Calculated properties

Cmcm ZrGe2(001) on I-42d AgGaTe2(101); r²SCAN+rVV10; shortest interatomic distance across the interface: 2.51 Å; potential step due to the interface dipole: -0.08 eV